formula  symmetry  system  method  result
MgZnO2  R-3m  temperature: 300  Boltzmann equation in r2SCAN  mean lattice thermal conductivity at 300 K by the Boltzmann equation in r2SCAN 11.51 W/(m K); lattice thermal conductivity in r2SCAN at 300 K in the worst direction 10.0 W/(m K); ratio of the best direction's lattice thermal conductivity to the worst's at 300 K by the Boltzmann equation in r2SCAN 1.23; mean width of the phonons, as a share of their frequency, at 300 K by the Boltzmann equation in r2SCAN 2.80 %; share of the lattice thermal conductivity that is tunnelling between modes at 300 K by the Boltzmann equation in r2SCAN 4.00 %
monoclinic GaGeLaO₅  C2/c, monoclinic  -  r2SCAN  energy of formation -2.56 eV/atom
trigonal Au₃NbTe₄  P3̄m1, trigonal  -  r2SCAN+rVV10  net moment 0.00 μB/atom
tetragonal Ca₂FGa₂N₂Na  I4/mmm, tetragonal  -  phonons alone in PBEsol, at 300 K  mean free path of electrons at 300 K 20.1 nm
trigonal CaI₃LaSi  P3̄m1, trigonal  -  r2SCAN, from the optical spectrum  plasma energy of the free electrons 2.21 eV
Mo2CF2  P-3m1  -  r2SCAN+D4  density 6.73 g/cm³; energy above competing phases 239 meV/atom
Rb2CdZn2Se4  Ibam  -  HSE06  calculated least direct gap 2.77 eV
rhombohedral Hf₅O₁₃Sc₂  R3, rhombohedral  -  HSE06  calculated band gap 5.95 eV
tetragonal AsI₂SbZn₄  I4̄2m, tetragonal  temperature: 900, bands: hse06, doping: 19  Boltzmann transport at a constant relaxation time (r2SCAN's bands fitted to HSE06's, with spin-orbit coupling)  Seebeck coefficient with 10¹⁹ holes per cm³ at 900 K from the bands alone 508 μV/K; conductivity mass with 10¹⁹ holes per cm³ at 900 K 0.78 mₑ; complexity factor with 10¹⁹ holes per cm³ at 900 K 3.3; peak power factor with holes at 900 K for 10 fs 67.8 μW/(cm K²); peak power factor with holes at 900 K for 10 fs along the best axis 86.6 μW/(cm K²); ratio of the best axis's peak power factor with holes at 900 K to the worst axis's at that doping 2.8
Ba4Zn4Sn19  I-43m  temperature: 600, bands: hse06, carriers: holes, doping: 19  r2SCAN's bands fitted to HSE06's (with spin-orbit coupling)  band gap of the bands used, in HSE06 with spin-orbit coupling 0.35 eV
Ba3Sc2O6  I4/mmm  -  a fit to the RPA's screening (on r2SCAN's bands)  inverse range of the screening 1.37 Å⁻¹
monoclinic Ba₂InSb₃Te  Cm, monoclinic  -  HSE06  calculated band gap 0.48 eV
tetragonal Ag₄CaMg₈(3 1 0)  I4/mmm, tetragonal  -  r2SCAN  work function 3.76 eV
Ta3N4  I-4m2  -  r2SCAN+rVV10  shear modulus 181 GPa; Young's modulus 458 GPa
Ta13Nb2  P42/mnm  (101) surface  r2SCAN  surface energy 2.67 J/m2
CaLu2O4  Pnma  gap: own, wavelength: 589, thickness: 500  r2SCAN  calculated height of the onset of absorption above the band gap 0.64 eV; calculated Kane energy of the transition across the least direct gap 0.00 eV; refractive index at 589 nm 2.08; birefringence at 589 nm 0.050
tetragonal ordered Mg₂.₅Zn₀.₅Ga  I4/mcm, tetragonal  -  r2SCAN  ratio of the second-greatest to the greatest of the three principal plasma energies 1; share of sunlight that a flat surface absorbs 14 %; transmittance of daylight through a film 10 nm thick 19 %; plasmonic quality −ε1/ε2 at 532 nm 2.09; reflectance at 532 nm 84 %; contrast of the reflectance between polarisations at 532 nm 2 points
TiCoBi  F-43m  -  r2SCAN  shear modulus 62 GPa; Young's modulus 162 GPa
orthorhombic F₂Fr₄S  Cmmm, orthorhombic  -  r2SCAN+rVV10  energy of formation -2.02 eV/atom
monoclinic Ga₃Mo₂Se₁₁W₂  C2, monoclinic  gap: HSE06, wavelength: 1550, height: 310  MPB, on r2SCAN+rVV10 with the gap of HSE06  least pitch of two waveguides at 1550 nm 1025 nm
triclinic Fe₆Sb₅Ta₄Ti  P1, triclinic  -  r2SCAN  largest atomic moment 2.38 μB; magnetisation 0.00 T; lead of parallel spins over the best other order -12 meV per magnetic atom
hexagonal Tc₂Yb  P6₃/mmc, hexagonal  -  PBEsol  density 11.77 g/cm³; states at Fermi level 1.06 per eV per atom
trigonal Cd₂Mg₈S₉Se  P3m1, trigonal  -  r2SCAN  density 2.78 g/cm³; energy above competing phases 27 meV/atom; cohesive energy 3.72 eV/atom
tetragonal BBaBeIr₂  I4mm, tetragonal  -  r2SCAN  density 9.62 g/cm³; energy above competing phases -4 meV/atom; cohesive energy 5.81 eV/atom; states at Fermi level 0.25 per eV per atom
orthorhombic F₂HfMgO₂  Cmmm, orthorhombic  temperature: 300, grain: 20  Boltzmann equation in PET-MAD, on a structure that the potential relaxed and DFT didn't  share of the lattice thermal conductivity that is tunnelling between modes at 300 K by the Boltzmann equation in a learned potential 1.00 %; share of the heat-carrying phonons' scattering that is by four-phonon collisions at 300 K by the Boltzmann equation in a learned potential 5.0 %; free path beyond which half of the heat is carried at 300 K by the Boltzmann equation in a learned potential 38.4 nm; lattice thermal conductivity along a at 300 K by the Boltzmann equation in a learned potential 11.06 W/(m K); lattice thermal conductivity along b at 300 K by the Boltzmann equation in a learned potential 15.79 W/(m K); lattice thermal conductivity along c at 300 K by the Boltzmann equation in a learned potential 24.52 W/(m K)
alpha-VO(SO4)  P4/n  -  r2SCAN+U+rVV10  calculated least direct gap 1.95 eV
hexagonal AlBe₂  P6₃/mmc, hexagonal  -  r2SCAN  calculated band gap 0.00 eV
trigonal Mg₃P₂ (magnesium phosphide)  P3̄m1, trigonal  (0001) surface plane  r2SCAN  surface energy 0.75 J/m2
wurtzite magnesium sulfide  P6₃mc, hexagonal  -  r2SCAN  calculated least direct gap 4.15 eV
Ag3Sn3Ge2As6  I-43m  -  HSEsol  volume 23.6 Å³/atom
orthorhombic Al₂GaSi₃Tc₃  Pmmn, orthorhombic  gap: HSE06, wavelength: 1550, thickness: 500  HSE06 (with r2SCAN's spin-orbit coupling added)  calculated band gap with spin-orbit coupling 1.29 eV; calculated excess of the least direct gap over the band gap with spin-orbit coupling 0.18 eV
rhombohedral Cs₂Hg₃NiO₆  R3̄, rhombohedral  temperature: 300  Boltzmann equation in PET-MAD, on a structure that the potential relaxed and DFT didn't  share of the lattice thermal conductivity that is tunnelling between modes at 300 K by the Boltzmann equation in a learned potential 10.05 %; share of the heat-carrying phonons' scattering that is by four-phonon collisions at 300 K by the Boltzmann equation in a learned potential 13.1 %; free path beyond which half of the heat is carried at 300 K by the Boltzmann equation in a learned potential 14.3 nm; lattice thermal conductivity along a at 300 K by the Boltzmann equation in a learned potential 1.16 W/(m K); lattice thermal conductivity along b at 300 K by the Boltzmann equation in a learned potential 1.16 W/(m K); lattice thermal conductivity along c at 300 K by the Boltzmann equation in a learned potential 2.33 W/(m K)